Simulation summary

rutile germania [P42/mnm, #136]; rigid-ion Morse (force field); energy relative to the Pbcn structure: -42.78 meV/atom